an Au$_{2}$MoPd$_{2}$(10$\bar{1}$0) slab (space group P$\bar{3}$m1) (9.7 Å thick film) was studied in DFT (PBEsol), where its density of states within about 0.2 eV of the Fermi level equals 0.765 states/eV per atom.
an AlB$_{2}$GaP$_{4}$(010) slab (space group Cm) (5.2 Å thick film) was studied in BEEF-vdW, where its ionization potential equals 5.69 eV.